Relaxed structures from a DFT study of Cl on Te's site at the Te core of the 30° Shockley partial in ZnTe (F-43m)

They can include metastable forms and reference structures, such as a clean host or a free molecule. Learned potentials proposed many of the starting structures, and made any amorphous part.

The defect in the dipole's cell (ClTe287Zn288, charge +1), relaxed in r2SCAN:
576
Lattice="23.1802 -21.2111 1.0321 21.8721 21.2111 -1.1864 0 0 17.2967" pbc="T T T"
Te 11.875 10.099 -0.549
Zn 29.388 11.067 -0.538
Te 29.384 13.692 -0.508
Te 16.928 6.585 -0.377
Zn 26.93 7.525 -0.413
Te 19.407 10.124 -0.378
Te 26.907 10.159 -0.437
Zn 14.381 10.983 -0.442
Zn 21.903 11.014 -0.378
Te 14.408 13.653 -0.439
Te 21.912 13.661 -0.358
Zn 16.92 14.53 -0.366
Zn 24.409 14.556 -0.396
Zn 24.522 3.977 -0.26
Te 24.456 6.617 -0.347
Zn 19.425 7.472 -0.343
Te 24.439 17.198 -0.327
Zn 19.496 18.09 -0.271
Te 22.054 3.077 -0.232
Zn 22.231 0.436 -0.065
Zn 29.672 0.504 -0.068
Te 27.242 -0.458 -0.049
Zn 14.75 0.351 -0.021
Te 24.938 -3.981 0.123
Zn 19.899 -3.095 0.103
Te 17.422 -3.979 0.156
Zn 27.431 -3.111 0.157
Te 30.056 -7.512 0.302
Te 32.578 -3.922 0.284
Zn 12.478 -3.097 0.324
Zn 32.56 -6.619 0.385
Zn 10.005 -6.632 0.571
Te 9.994 -4.017 0.596
Te 40.157 -4.02 0.739
Zn 35.116 -3.141 0.65
Zn 5.062 -3.112 0.77
Te 5.215 -0.471 0.927
Te 35.36 -0.45 0.94
Te 42.818 -0.462 0.897
Zn 2.762 0.447 1.04
Zn 40.359 0.455 0.952
Te 40.555 3.099 1.173
Zn 5.555 3.916 1.321
Zn 35.692 4.105 1.326
Te 35.676 6.715 1.397
Zn 33.169 0.733 1.54
Zn 8.119 7.419 1.533
Te 10.663 2.928 1.619
Te 33.183 3.292 1.595
Zn 30.655 7.586 1.603
Te 30.649 10.205 1.609
Te 13.144 6.546 1.694
Te 28.196 6.649 1.744
Te 15.642 10.108 1.73
Zn 25.651 11.034 1.732
Zn 28.141 14.563 1.669
Zn 13.174 3.874 1.756
Zn 28.23 4.019 1.823
Te 20.702 6.605 1.826
Zn 15.648 7.443 1.772
Zn 23.189 7.495 1.812
Te 23.162 10.138 1.781
Zn 18.146 10.994 1.78
Te 18.165 13.652 1.796
Te 25.648 13.673 1.756
Zn 20.67 14.542 1.81
Te 18.288 3.072 1.891
Te 25.787 3.084 1.911
Zn 20.772 3.958 1.912
Te 20.718 17.193 1.881
Zn 23.225 18.096 1.853
Zn 11.298 0.38 2.006
Te 23.505 -0.456 2.112
Te 30.971 -0.443 2.122
Zn 18.497 0.434 2.104
Zn 25.968 0.446 2.092
Te 16.038 -0.468 2.158
Te 26.178 -18.119 2.295
Zn 21.192 -17.21 2.309
Te 21.171 -3.977 2.275
Te 28.733 -3.978 2.345
Zn 16.173 -3.103 2.323
Zn 23.657 -3.101 2.269
Te 21.252 -14.565 2.388
Te 28.771 -14.629 2.439
Zn 23.761 -13.685 2.379
Te 23.776 -11.034 2.4
Zn 26.283 -10.168 2.428
Zn 18.783 -10.136 2.427
Te 18.748 -7.498 2.402
Te 26.27 -7.509 2.388
Zn 21.24 -6.622 2.362
Zn 28.774 -6.648 2.445
Zn 31.239 -3.123 2.394
Zn 16.308 -13.64 2.47
Te 31.307 -11.108 2.533
Te 16.287 -11.012 2.502
Zn 13.751 -6.651 2.516
Te 13.714 -4.027 2.458
Zn 33.804 -10.206 2.626
Te 33.819 -7.521 2.569
Zn 11.276 -10.142 2.664
Te 11.26 -7.521 2.702
Zn 36.336 -6.677 2.748
Zn 8.725 -3.145 2.748
Te 36.388 -4.001 2.814
Te 6.251 -4.012 2.927
Zn 38.924 -3.13 2.905
Cl 8.66 -0.74 2.865
Te 39.09 -0.465 3.098
Zn 6.513 0.329 3.097
Zn 36.662 0.509 3.125
Zn 44.072 0.453 3.071
Te 1.478 -0.461 3.167
Zn 39.357 4.02 3.35
Te 6.853 2.967 3.467
Te 36.85 3.13 3.461
Zn 34.427 7.587 3.581
Zn 9.401 3.832 3.743
Te 9.373 6.518 3.724
Zn 31.887 4.133 3.776
Te 31.926 6.736 3.75
Zn 11.877 7.431 3.836
Te 11.879 10.111 3.776
Zn 29.389 11.068 3.785
Te 29.38 13.693 3.819
Te 16.935 6.591 3.95
Zn 26.93 7.526 3.91
Te 19.41 10.127 3.946
Te 26.907 10.159 3.887
Zn 14.386 10.99 3.882
Zn 21.906 11.015 3.946
Te 14.409 13.659 3.885
Zn 24.41 14.555 3.932
Te 14.504 3.051 3.972
Te 29.492 3.123 3.991
Zn 17.003 3.937 4.034
Te 24.456 6.618 3.976
Zn 19.432 7.475 3.981
Te 21.913 13.662 3.966
Zn 16.922 14.533 3.958
Te 24.438 17.198 4.002
Te 22.053 3.078 4.089
Zn 24.522 3.978 4.062
Zn 19.497 18.091 4.054
Te 12.224 -0.506 4.311
Te 19.773 -0.455 4.272
Te 27.241 -0.457 4.275
Zn 14.706 0.411 4.266
Zn 22.24 0.438 4.258
Zn 29.671 0.504 4.256
Te 24.938 -3.98 4.447
Zn 19.908 -3.097 4.429
Te 22.413 -18.111 4.461
Zn 24.936 -17.224 4.456
Te 25.001 -14.572 4.536
Te 22.501 -7.502 4.529
Zn 24.999 -6.634 4.537
Te 17.431 -3.985 4.488
Zn 27.431 -3.11 4.48
Te 17.521 -14.555 4.618
Zn 20.023 -13.67 4.557
Zn 27.522 -13.712 4.583
Te 27.542 -11.051 4.595
Te 20.025 -11.027 4.584
Zn 22.525 -10.15 4.56
Te 30.057 -7.516 4.622
Zn 17.493 -6.623 4.568
Te 32.578 -3.923 4.607
Zn 12.424 -3.144 4.586
Zn 30.057 -10.195 4.676
Zn 15.037 -10.142 4.678
Te 15.009 -7.514 4.67
Zn 32.561 -6.62 4.706
Te 12.536 -11.003 4.809
Zn 9.994 -6.622 4.865
Te 9.952 -3.992 4.901
Zn 35.116 -3.142 4.973
Te 40.158 -4.018 5.064
Zn 5.062 -3.121 5.136
Te 5.207 -0.477 5.241
Te 42.818 -0.461 5.222
Te 35.36 -0.45 5.263
Zn 2.752 0.45 5.319
Zn 40.359 0.455 5.276
Te 40.554 3.099 5.497
Zn 5.563 3.92 5.609
Zn 35.692 4.105 5.65
Te 35.677 6.715 5.721
Zn 33.169 0.734 5.864
Te 33.183 3.292 5.919
Zn 8.117 7.437 5.862
Zn 30.656 7.591 5.928
Te 30.65 10.21 5.933
Te 10.71 3.026 5.971
Te 13.163 6.583 6.026
Zn 28.134 14.556 6.004
Zn 13.219 3.918 6.11
Zn 28.23 4.021 6.147
Te 28.196 6.651 6.068
Zn 15.666 7.466 6.099
Zn 23.192 7.495 6.137
Te 15.652 10.126 6.055
Te 23.162 10.137 6.106
Zn 18.156 11.006 6.105
Zn 25.65 11.03 6.058
Te 18.172 13.661 6.12
Te 25.644 13.666 6.083
Zn 20.677 14.55 6.135
Te 18.297 3.076 6.22
Te 25.786 3.085 6.235
Zn 20.781 3.96 6.237
Te 20.706 6.606 6.151
Te 20.725 17.201 6.206
Zn 23.23 18.108 6.183
Te 16.018 -0.456 6.432
Te 23.505 -0.455 6.437
Te 30.971 -0.442 6.445
Zn 10.898 0.402 6.402
Zn 18.487 0.434 6.4
Zn 25.968 0.447 6.417
Te 26.185 -18.118 6.606
Zn 21.19 -17.21 6.631
Te 21.174 -3.977 6.602
Zn 16.152 -3.096 6.631
Zn 23.66 -3.101 6.594
Te 21.252 -14.565 6.71
Te 28.773 -14.621 6.737
Zn 23.76 -13.684 6.698
Te 23.776 -11.033 6.721
Zn 26.283 -10.165 6.746
Te 18.751 -7.498 6.73
Te 26.271 -7.507 6.709
Zn 21.242 -6.622 6.687
Te 28.733 -3.976 6.667
Zn 31.24 -3.122 6.717
Zn 16.309 -13.641 6.795
Te 16.289 -11.014 6.829
Zn 18.785 -10.137 6.752
Zn 13.739 -6.627 6.827
Zn 28.775 -6.645 6.763
Te 13.682 -3.996 6.755
Te 31.306 -11.094 6.856
Te 33.819 -7.514 6.893
Zn 33.805 -10.196 6.95
Zn 11.273 -10.122 6.982
Te 11.248 -7.496 7.013
Zn 36.338 -6.672 7.072
Te 36.389 -3.998 7.138
Zn 8.735 -3.096 7.102
Zn 38.925 -3.127 7.23
Te 6.268 -4.032 7.264
Te 39.09 -0.463 7.422
Zn 6.456 0.458 7.4
Zn 36.662 0.51 7.449
Zn 44.086 0.453 7.39
Te 8.793 -0.562 7.509
Te 1.499 -0.448 7.481
Zn 39.357 4.02 7.674
Te 6.795 3.082 7.803
Te 36.85 3.132 7.785
Zn 34.427 7.593 7.902
Zn 9.371 3.861 8.071
Zn 31.888 4.134 8.1
Te 9.369 6.551 8.053
Te 31.926 6.738 8.074
Te 11.881 10.128 8.101
Zn 29.39 11.068 8.113
Te 29.39 13.691 8.146
Zn 11.876 7.452 8.164
Zn 26.931 7.526 8.236
Te 26.909 10.16 8.212
Zn 14.39 10.999 8.207
Te 14.412 13.667 8.209
Te 14.534 3.063 8.306
Te 29.493 3.123 8.315
Te 16.948 6.607 8.276
Te 24.457 6.618 8.302
Zn 19.443 7.486 8.307
Te 19.417 10.136 8.271
Zn 21.913 11.023 8.272
Te 21.92 13.671 8.292
Zn 16.926 14.539 8.283
Zn 24.416 14.568 8.257
Te 24.454 17.212 8.328
Te 22.054 3.079 8.415
Zn 17.019 3.955 8.366
Zn 24.523 3.978 8.388
Zn 19.498 18.095 8.378
Te 12.366 -0.487 8.561
Te 27.243 -0.458 8.599
Te 19.753 -0.45 8.585
Zn 14.799 0.42 8.607
Zn 22.226 0.437 8.577
Zn 29.673 0.504 8.58
Zn 19.897 -3.092 8.748
Te 22.415 -18.11 8.78
Zn 24.937 -17.22 8.77
Te 17.417 -3.975 8.799
Te 24.94 -3.981 8.772
Zn 27.433 -3.111 8.805
Te 17.523 -14.555 8.943
Te 25.001 -14.569 8.854
Zn 20.025 -13.67 8.882
Zn 27.521 -13.71 8.89
Te 20.027 -11.027 8.909
Te 27.542 -11.046 8.912
Zn 22.528 -10.151 8.884
Te 22.503 -7.503 8.854
Te 30.056 -7.502 8.944
Zn 17.485 -6.614 8.888
Zn 25.001 -6.635 8.862
Te 32.579 -3.918 8.931
Zn 12.424 -3.106 8.927
Zn 30.052 -10.177 8.994
Zn 15.033 -10.131 8.998
Te 14.999 -7.501 8.982
Zn 32.563 -6.614 9.031
Te 12.533 -10.996 9.126
Zn 10.013 -6.634 9.217
Te 9.974 -4.022 9.25
Zn 35.118 -3.139 9.298
Te 40.16 -4.013 9.388
Zn 5.079 -3.083 9.446
Te 42.823 -0.457 9.541
Te 5.182 -0.433 9.563
Te 35.362 -0.448 9.589
Zn 40.362 0.456 9.598
Zn 2.732 0.459 9.671
Te 40.556 3.1 9.82
Zn 5.516 3.982 9.942
Zn 35.692 4.108 9.973
Te 35.676 6.719 10.043
Zn 33.17 0.735 10.19
Te 33.184 3.294 10.243
Zn 8.102 7.483 10.173
Te 10.704 3.019 10.274
Te 13.164 6.591 10.346
Zn 30.656 7.588 10.253
Te 30.652 10.205 10.259
Zn 28.148 14.583 10.32
Zn 13.198 3.926 10.415
Te 28.196 6.649 10.393
Zn 15.667 7.47 10.423
Te 15.653 10.13 10.379
Te 23.167 10.144 10.431
Zn 18.157 11.008 10.429
Zn 25.655 11.043 10.382
Te 18.172 13.663 10.445
Te 25.657 13.681 10.406
Zn 28.23 4.019 10.471
Te 20.71 6.611 10.479
Zn 23.195 7.501 10.462
Zn 20.676 14.551 10.459
Te 20.723 17.202 10.53
Zn 23.229 18.108 10.503
Te 18.305 3.079 10.55
Te 25.786 3.084 10.559
Zn 20.785 3.965 10.565
Zn 11.091 0.374 10.662
Zn 18.503 0.436 10.742
Zn 25.965 0.445 10.738
Te 16.043 -0.455 10.791
Te 23.501 -0.455 10.755
Te 30.972 -0.441 10.77
Te 26.161 -18.104 10.934
Te 21.168 -3.976 10.92
Zn 23.655 -3.101 10.916
Zn 21.193 -17.209 10.953
Te 21.256 -14.564 11.034
Zn 23.765 -13.684 11.023
Te 23.779 -11.033 11.046
Te 18.747 -7.496 11.048
Te 26.272 -7.508 11.035
Zn 21.239 -6.621 11.009
Te 28.734 -3.976 10.994
Zn 16.159 -3.096 10.961
Zn 31.24 -3.121 11.043
Te 28.758 -14.573 11.068
Zn 16.309 -13.638 11.118
Te 16.286 -11.009 11.149
Zn 26.287 -10.167 11.07
Zn 18.783 -10.134 11.074
Zn 28.776 -6.646 11.092
Te 13.693 -3.997 11.079
Te 31.302 -11.059 11.177
Te 33.822 -7.505 11.219
Zn 13.746 -6.624 11.154
Zn 33.809 -10.186 11.278
Zn 11.279 -10.139 11.312
Te 11.264 -7.519 11.351
Zn 36.341 -6.667 11.398
Te 36.391 -3.994 11.463
Zn 8.793 -3.096 11.468
Te 6.297 -3.997 11.577
Zn 38.927 -3.124 11.555
Te 39.096 -0.46 11.747
Zn 6.421 0.491 11.729
Zn 44.071 0.456 11.721
Te 8.838 -0.474 11.751
Te 1.478 -0.448 11.819
Zn 36.666 0.511 11.774
Zn 39.36 4.021 11.998
Te 6.777 3.112 12.107
Te 36.852 3.133 12.108
Zn 34.428 7.588 12.229
Zn 9.354 3.935 12.347
Zn 31.888 4.133 12.425
Te 9.355 6.597 12.352
Te 31.926 6.736 12.399
Te 11.882 10.126 12.427
Zn 29.39 11.07 12.434
Zn 11.876 7.448 12.488
Te 26.909 10.161 12.535
Zn 14.389 10.998 12.533
Te 14.412 13.665 12.535
Te 29.387 13.694 12.465
Te 14.522 3.062 12.615
Te 29.492 3.122 12.639
Te 16.941 6.603 12.601
Te 24.458 6.619 12.626
Zn 19.436 7.483 12.632
Zn 26.932 7.527 12.559
Te 19.413 10.133 12.595
Zn 21.91 11.021 12.595
Te 21.918 13.668 12.614
Zn 16.925 14.537 12.608
Zn 24.415 14.566 12.578
Te 24.451 17.209 12.647
Te 22.057 3.079 12.742
Zn 17.011 3.952 12.69
Zn 24.524 3.979 12.713
Zn 19.498 18.095 12.703
Te 12.35 -0.483 12.933
Te 19.772 -0.452 12.917
Te 27.239 -0.458 12.923
Zn 22.239 0.438 12.904
Zn 29.669 0.503 12.904
Zn 14.787 0.435 12.952
Te 22.407 -18.108 13.108
Zn 24.926 -17.214 13.102
Te 17.424 -3.98 13.125
Te 24.937 -3.982 13.095
Zn 19.901 -3.095 13.073
Zn 27.43 -3.111 13.129
Te 25.001 -14.564 13.185
Zn 20.027 -13.67 13.206
Zn 27.518 -13.696 13.234
Te 20.027 -11.026 13.232
Te 27.541 -11.037 13.246
Zn 22.528 -10.151 13.208
Te 22.501 -7.502 13.176
Zn 17.489 -6.618 13.212
Zn 25 -6.637 13.187
Zn 12.442 -3.096 13.248
Te 17.523 -14.553 13.265
Zn 30.056 -10.182 13.335
Zn 15.035 -10.133 13.322
Te 15.003 -7.505 13.307
Te 30.058 -7.505 13.275
Te 32.58 -3.918 13.257
Zn 32.563 -6.614 13.358
Te 12.537 -11.003 13.458
Zn 10.013 -6.645 13.536
Te 9.995 -4.03 13.594
Zn 35.118 -3.139 13.623
Te 40.16 -4.014 13.713
Zn 5.079 -3.094 13.758
Te 42.824 -0.458 13.876
Te 5.182 -0.447 13.88
Te 35.362 -0.448 13.912
Zn 40.364 0.456 13.928
Zn 2.735 0.458 13.992
Zn 10.046 0.299 14.065
Te 40.555 3.101 14.147
Zn 5.522 3.969 14.274
Zn 35.693 4.105 14.298
Te 35.678 6.715 14.369
Zn 33.169 0.733 14.513
Te 10.596 2.957 14.49
Zn 8.115 7.441 14.525
Te 33.184 3.292 14.567
Zn 30.656 7.589 14.576
Te 30.651 10.208 14.582
Zn 28.138 14.568 14.642
Zn 13.14 3.829 14.725
Te 13.131 6.524 14.666
Te 28.196 6.65 14.717
Zn 15.632 7.435 14.746
Te 15.64 10.104 14.703
Zn 25.65 11.034 14.705
Te 25.648 13.67 14.728
Zn 28.23 4.02 14.796
Te 20.705 6.607 14.802
Zn 23.191 7.496 14.786
Te 23.162 10.139 14.755
Zn 18.143 10.993 14.753
Te 18.167 13.652 14.769
Zn 20.672 14.545 14.782
Zn 23.229 18.105 14.823
Te 18.297 3.074 14.873
Te 25.787 3.084 14.884
Zn 20.778 3.961 14.889
Te 20.722 17.197 14.853
Te 16.053 -0.462 15.113
Te 23.502 -0.455 15.086
Te 30.97 -0.442 15.094
Zn 18.508 0.432 15.063
Zn 25.966 0.445 15.065
Te 21.17 -3.976 15.247
Zn 23.656 -3.102 15.241
Te 26.162 -18.107 15.258
Zn 21.192 -17.209 15.283
Zn 21.239 -6.621 15.334
Te 28.732 -3.976 15.318
Zn 16.154 -3.102 15.281
Te 21.254 -14.564 15.361
Te 28.762 -14.587 15.402
Zn 23.764 -13.684 15.353
Zn 16.31 -13.638 15.442
Te 23.777 -11.033 15.373
Zn 26.285 -10.168 15.405
Zn 18.784 -10.134 15.399
Te 18.747 -7.496 15.375
Te 26.271 -7.509 15.362
Zn 28.774 -6.646 15.419
Te 13.693 -4.003 15.412
Zn 31.239 -3.122 15.367
Te 31.305 -11.089 15.514
Te 16.287 -11.01 15.473
Te 33.82 -7.513 15.544
Zn 13.746 -6.624 15.475
Zn 33.805 -10.196 15.604
Zn 11.277 -10.133 15.639
Te 11.26 -7.512 15.682
Zn 36.338 -6.673 15.723
Te 36.389 -3.998 15.788
Zn 8.751 -3.058 15.755
Te 6.282 -4.019 15.894
Zn 38.925 -3.128 15.879
Zn 6.486 0.379 16.038
Te 39.09 -0.464 16.071
Zn 36.662 0.51 16.098
Zn 44.089 0.451 16.051
Te 1.502 -0.452 16.154
Te 8.879 -0.516 16.201
Zn 39.357 4.02 16.323
Te 6.754 3.037 16.434
Te 36.85 3.131 16.434
Zn 9.325 3.773 16.636
Zn 34.428 7.586 16.552
Zn 31.888 4.132 16.748
Te 9.367 6.485 16.695
Te 31.926 6.736 16.722
Zn 11.863 7.417 16.803
Te 14.49 3.011 16.935
Te 29.493 3.122 16.963
Zn 16.972 3.93 17.002
Te 12.344 -0.558 17.17
Te 19.762 -0.452 17.25
Te 22.415 -18.111 17.436
Zn 24.938 -17.223 17.433
Te 25.002 -14.572 17.514
Zn 20.024 -13.67 17.531
Zn 22.526 -10.151 17.533
Te 22.501 -7.502 17.501
Zn 17.488 -6.617 17.539
Zn 24.999 -6.635 17.511
Te 17.522 -14.554 17.59
Zn 27.524 -13.719 17.57
Te 27.542 -11.054 17.576
Te 20.025 -11.027 17.556
Zn 15.035 -10.134 17.647
Te 15.002 -7.506 17.633
Zn 30.055 -10.189 17.658
Te 12.537 -11.005 17.78
